First-principles data

Compound, Symmetry, Method, Volume [Å³/atom]
CsScTe₂, R-3m, DFT-r2SCAN, 36.3